Computed values

Calculations on palmierite-type Ba$_3$Nb$_2$O$_8$ (space group R$\bar{3}$m) with r2SCAN yield a density of 5.32 g/cm^3, a formation energy with respect to competing phases of 24 meV/atom and a cohesive energy of 6.37 eV/atom.

With r2SCAN, we obtain for FeCu3 (space group P4/mmm) a density of 8.67 g/cm^3, a formation energy with respect to competing phases of 178 meV/atom, a cohesive energy of 3.91 eV/atom and a N(E$_F$) of 0.60 per eV per atom.

With r2SCAN, we obtain for ThRu$_2$Al (space group Fm$\bar{3}$m) a density of 10.77 g/cm^3, a formation energy with respect to competing phases of 154 meV/atom, a cohesive energy of 6.00 eV/atom and a N(E$_F$) of 0.48 per eV per atom.

With PBEsol, we obtain for scheelite-type holmium vanadate a density of 6.76 g/cm^3.

Calculations on LuNiSn4 (space group Cmcm) with r2SCAN yield a density of 8.70 g/cm^3, a formation energy with respect to competing phases of 2 meV/atom, a cohesive energy of 4.00 eV/atom and a N(E$_F$) of 0.30 per eV per atom.

With r2SCAN, we obtain for A15 V$_3$Co a density of 7.15 g/cm^3, a cohesive energy of 4.85 eV/atom and a N(E$_F$) of 0.50 per eV per atom.

Calculations on YRhGeH (space group P4/nmm) with r2SCAN yield a density of 7.34 g/cm^3, a formation energy with respect to competing phases of -20 meV/atom, a cohesive energy of 4.86 eV/atom and a N(E$_F$) of 0.36 per eV per atom.

Calculations on HgSn$_7$ (space group P6/mmm) with r2SCAN yield a density of 7.93 g/cm^3, a formation energy with respect to competing phases of 137 meV/atom, a cohesive energy of 2.77 eV/atom and a N(E$_F$) of 0.48 per eV per atom.

Calculations on YC$_2$ (yttrium dicarbide) (space group Cmcm) with r2SCAN yield a density of 5.13 g/cm^3, a cohesive energy of 6.78 eV/atom and a N(E$_F$) of 0.152 per eV per atom. In the lab, YC2 (I4/mmm) shows a density of 4.58 g/cm³ (X-ray density). In the lab, YC2 (tetragonal, I4/mmm) shows a cohesive energy of 6.81 eV per atom (atomization energy from thermochemical data at 298 K).

With r2SCAN, we obtain for Bi2TaO4(AsO4) (space group I-4) a density of 8.49 g/cm^3, a formation energy with respect to competing phases of 29 meV/atom and a cohesive energy of 5.08 eV/atom.

With r2SCAN, we obtain for ThTaN$_3$ (space group Pm$\bar{3}$m) a density of 11.42 g/cm^3, a formation energy with respect to competing phases of 227 meV/atom and a cohesive energy of 7.14 eV/atom.

With r2SCAN, we obtain for CaRhAsF (space group P4/nmm) a density of 5.95 g/cm^3, a formation energy with respect to competing phases of 2 meV/atom, a cohesive energy of 4.96 eV/atom and a N(E$_F$) of 0.45 per eV per atom.

With optB86b-vdW, we obtain for TeSe$_2$ (space group C2/m) a density of 5.84 g/cm^3, a formation energy with respect to competing phases of 15 meV/atom and a N(E$_F$) of 0.00 per eV per atom.

With r2SCAN, we obtain for MgInGaO$_4$ (space group R3m) a density of 5.58 g/cm^3, a formation energy with respect to competing phases of 30 meV/atom and a cohesive energy of 4.87 eV/atom.

Calculations on stannite Cu$_2$CdSiTe$_4$ (space group I$\bar{4}$2m) with r2SCAN yield a density of 5.77 g/cm^3, a formation energy with respect to competing phases of 7 meV/atom and a cohesive energy of 3.06 eV/atom. As measured, it has a density of 5.8811 g/cm³ (tetragonal, calculated from X-ray cell).

With r2SCAN, we obtain for Y$_2$SnTe (space group R$\bar{3}$m) a density of 5.82 g/cm^3, a formation energy with respect to competing phases of 10 meV/atom, a cohesive energy of 4.71 eV/atom and a N(E$_F$) of 0.15 per eV per atom.

With HSE06, we obtain for HfZnP2 (space group P3m1) a density of 6.45 g/cm^3.

Calculations on Ba$_2$BiSbF$_2$ (space group P$\bar{4}$m2) with r²SCAN+rVV10 yield a density of 6.09 g/cm^3, a cohesive energy of 4.39 eV/atom and a N(E$_F$) of 0.22 per eV per atom.

With r2SCAN, we obtain for SrHg3Ge (space group P4/mmm) a density of 9.82 g/cm^3, a cohesive energy of 1.74 eV/atom and a N(E$_F$) of 0.29 per eV per atom.

With r²SCAN+rVV10, we obtain for TlInSe$_2$ (thallium indium selenide) (space group P6$_3$/mmc) a density of 7.44 g/cm^3 and a cohesive energy of 3.25 eV/atom. Experiment gives TlInSe2 (tetragonal, I4/mcm) a density of 7.18 g/cm³ (single crystal, 293 K).

With r2SCAN, we obtain for BaOs$_2$P$_2$ (space group I4/mmm) a density of 9.55 g/cm^3, a formation energy with respect to competing phases of -131 meV/atom, a cohesive energy of 5.82 eV/atom and a N(E$_F$) of 0.34 per eV per atom.

Calculations on KAgBr$_2$ (space group R$\bar{3}$m) with r2SCAN yield a density of 4.35 g/cm^3 and a formation energy with respect to competing phases of 33 meV/atom.

Calculations on Hf$_2$S$_3$ (space group R3m) with r2SCAN yield a density of 7.27 g/cm^3, a formation energy with respect to competing phases of 156 meV/atom, a cohesive energy of 5.93 eV/atom and a N(E$_F$) of 0.31 per eV per atom.

With r²SCAN+rVV10, we obtain for CaMgSb (space group I4/mmm) a density of 3.90 g/cm^3, a formation energy with respect to competing phases of 14 meV/atom, a cohesive energy of 3.15 eV/atom and a N(E$_F$) of 0.21 per eV per atom.